Calculated properties

Co(1 1 0) surface in No. 225, 6.1 Å thick; PET-OMat-S (machine-learned potential); surface energy 2.51 J/m²; vs experiment: Co (Fm-3m): mean surface energy = 2.282 J/m² (high temperature, near melting point)
ZnMgO2(1 1 0) surface in No. 123, 6.4 Å thick; PBEsol+U (remark: doubtful: it includes the strain energy of another functional's geometry); surface energy 1.08 J/m²
fcc Pd(0 0 1) surface, 11.6 Å thick; PBE; surface energy 1.52 J/m²; vs experiment: Pd (fcc, Fm-3m): mean surface energy = 2.1 J/m²
PdRh(1 1 0) surface in No. 123, 11.5 Å thick; revPBE (remark: doubtful: it includes the strain energy of another functional's geometry); surface energy 1.69 J/m²